## Fm-3m CeO2(111) on R-3m GeSb2Te4(0001)
r2SCAN+rVV10 with HSE06 band edges results
valence band discontinuity ΔE$_v$ (positive if higher in CeO$_2$): -2.72 eV
conduction band discontinuity ΔE$_c$ (positive if higher in CeO$_2$): 0.531 eV

## ScAlN$_2$ (100) [wurtzite (11-20)] on YPO$_4$ (110)
r2SCAN+rVV10 with HSE06 band edges results
valence band discontinuity ΔE$_v$ (positive if higher in ScAlN$_2$): 2.25 eV
conduction band discontinuity ΔE$_c$ (positive if higher in ScAlN$_2$): -1.41 eV

## I-42d CuInS2(110) on F-43m GaAs(110)
r2SCAN+rVV10 with HSE06 band edges results
valence band discontinuity ΔE$_v$ (positive if higher in CuInS$_2$): -0.540 eV
conduction band discontinuity ΔE$_c$ (positive if higher in CuInS$_2$): -0.658 eV

## Fm-3m ThO2(111) on F-43m AlP(111)B, fit 3
r2SCAN+rVV10 with HSE06 band edges results
valence band discontinuity ΔE$_v$ (positive if higher in ThO$_2$): -1.85 eV
conduction band discontinuity ΔE$_c$ (positive if higher in ThO$_2$): 1.92 eV

## BaS (100) on Te (10$\bar{1}$0)
r2SCAN+rVV10 with HSE06 band edges results
valence band discontinuity ΔE$_v$ (positive if higher in BaS): -1.23 eV
conduction band discontinuity ΔE$_c$ (positive if higher in BaS): 1.42 eV

## PdSe (100) on MoO$_3$ (100)
r2SCAN+rVV10 with HSE06 band edges results
valence band discontinuity ΔE$_v$ (positive if higher in PdSe): 2.34 eV
conduction band discontinuity ΔE$_c$ (positive if higher in PdSe): 0.0425 eV

## Fm-3m Xe(110) on I-42d CdSnAs2(110)
r2SCAN+rVV10 with HSE06 band edges results
valence band discontinuity ΔE$_v$ (positive if higher in Xe): -3.29 eV
conduction band discontinuity ΔE$_c$ (positive if higher in Xe): 3.49 eV

## F-43m InSb(100) on Fm-3m SnTe(100), fit 3
r2SCAN+rVV10 with HSE06 band edges results
valence band discontinuity ΔE$_v$ (positive if higher in InSb): -0.173 eV
conduction band discontinuity ΔE$_c$ (positive if higher in InSb): -0.339 eV